{"compound": "Cd4ZnSTe4", "space_group": "R3m", "method": "Stillinger-Weber (force field)", "mean atomic volume [Å³/atom]": 30.9}
{"compound": "trigonal Al5BN6", "space_group": "#157", "system": "+1% uniaxial strain parallel to [0001]", "method": "DFT (r2SCAN)", "mean transverse normal strain [%]": -0.189}